Crystal	Space group	System	Method	Remark	Result
Co2Ni	Cm, #8	+1% [001] uniaxial strain	PET-OMat-S (machine-learned potential)	-	E(ε) − E(0) 0.739 meV per atom; uniaxial stress (+ tensile, − compressive) 2.199 GPa
SrCaZr2O6	Cmmm, #65	-	GGA-PBE	-	isotropic aggregate V_S 4.280 km/s; Debye temperature from elastic wave velocities 589.0 K
hexagonal lanthanum chloride	-	-1.6% equibiaxial strain in (0001)	GGA-PBEsol	-	out-of-plane strain ε_⊥ for the (0001) orientation 1.378 %
SnSiGe2	I-42d, #122	-	GGA-PBEsol	-	volume per atom 24.5 Å^3/atom
W4SeTe7	P3m1, #156	-	GLLB-SC	doubtful	hole effective mass (harmonic mean over directions) 0.591 m0
SnCdO2	P4mm, #99	-	PBE+D3(BJ)	-	crystal density 6.549 g/cc; avg. NN distance r_NN 2.214 Å; a-axis length 3.950 Å; mean Cd-site bond distance (CN = 4) 2.239 Å
LiSbS3	R3c, #161	-	PET-MAD-S 1.6 (machine-learned potential)	-	bulk modulus 51 GPa
WMoSe4	Pmma, #51	(100) biaxial strain, ε_∥ = +3%, ε_⊥ = 0	PBE+D3(BJ)	-	E(ε) − E(0) 23.67 meV per atom; avg. in-plane stress (+ = tension) 6.134 GPa